Computed values

At the DFT (r2SCAN) level, tetragonal YB2C2 (I4/mcm) shows a lattice constant a of 5.330 Å, a lattice constant c of 7.202 Å, a density of 4.368 g/cm³, a mean distance to the nearest neighbour of 1.750 Å and a shortest distance between two atoms of 1.516 Å.
According to r2SCAN+rVV10, the (001) surface of ScCo4Sn2Ge4 (I-42m) (8.3 Å film) has a work function of 4.96 eV.
At the DFT (r2SCAN) level, a (11-20)-oriented surface of trigonal Sn3In3Au3Pd (P3m1) (thickness t = 8.9 Å) (remark: doubtful) shows a density of states within about 0.2 eV of the Fermi level of 0.453 states/eV per atom.
According to DFT (r2SCAN), rhombohedral V11Ti2 (R-3m) has a density of states within about 0.4 eV of the Fermi level of 1.240 states/eV per atom.
At the DFT (PBEsol) level, a neutral Zn-on-Au antisite defect (site 5 of 5) in tetragonal Zn3AgAu12 (P4/mmm) (relative to the pure elements, supercell of 32 atoms) (remark: doubtful) shows a formation energy of -0.14 eV.
According to DFT (PBEsol), a Ru-for-Ti substitution (7-fold site) in tetragonal Ti5Se4 (I4/m) (1 out of 15) has a substitution energy of 1.54 eV.
At the SevenNet-l3i5 (machine-learned potential) level, a neutral P-on-As antisite in Al3PAsSb (C222) (72-atom cell, from the pure elements) shows a formation energy of -0.20 eV.
At the DFT (PBEsol) level, a (100)-oriented surface of tetragonal Sn2Pb3SSe4 (I4/mmm) (thickness t = 4.2 Å) shows an electron affinity of 3.43 eV.